Calculated properties

Within r2SCAN+rVV10, harmonic, chalcopyrite ZnGeP2 (element: Ge) is found to have a single-axis r.m.s. atomic displacement √⟨u²⟩ of Ge at T = 298 K (r2SCAN with van der Waals correction) of 0.078 Å.